Computed values

## Mg3SSe2 (Immm)
PET-OMat-S (machine-learned potential) results
mean lattice thermal conductivity at 300 K: 5.005 W/(m K)
mean lattice thermal conductivity at 300 K with a single isotope of each element: 5.080 W/(m K)